First-principles data

r2SCAN on HSE06 geometries predicts that the (F_O–C_Al) defect complex in alpha-alumina (space group R-3c, no. 167) (charge +1, spin 1/2, about C1 symmetry, nucleus: O with 1 C at 1.40 Å and 3 Al at 1.98 to 2.19 Å, 1.4 Å from the atom with the most spin) (remark: in a test radical the isotropic part was over 25% off the all-electron value) has a Fermi contact hyperfine coupling a_iso of ¹⁷O of -23.7 MHz and an axial component of the ¹⁷O hyperfine tensor, (A∥ − A_iso)/2 of -13.2 MHz.
DD-PBE0 on HSE06 geometries gives Mn on Zr's site in monoclinic ZrO2 (space group P21/c) (charge -1, spin 2, about C1 symmetry, nucleus: O with 3 Zr at 2.09 to 2.19 Å and 1 Mn at 2.28 Å, 2.28 Å from the atom with the most spin) a Fermi contact hyperfine coupling a_iso of ¹⁷O of -10.8 MHz, an axial component of the ¹⁷O hyperfine tensor, (A∥ − A_iso)/2 of -1.81 MHz, a ¹⁷O quadrupole coupling constant of -0.94 MHz and a site spin magnetisation (Voronoi-cell integration) of 0.047 electrons.